Simulation summary

According to DFT (PBEsol), ordered Mg0.25Hg0.5Zn0.25S (No. 121) (remark: doubtful) has a static dielectric constant of 13.4. At the PBEsol+U level, AlNbO4 (aluminum niobate) (No. 216) shows a static dielectric constant of 3.9. Experiment gives AlNbO4 (C2/m) a static permittivity of 12 (ceramic, microwave frequency). At the DFT (PBEsol) level, cotunnite hafnium oxide (No. 62) (-1% strain applied along the [010] axis) shows a static dielectric constant of 25.3. In the lab, unstrained HfO2 (phase not stated) shows a static permittivity of 24. According to DFT (PBEsol), ScTaO4 (scandium tantalate) (No. 119) has a static dielectric constant of 33.0.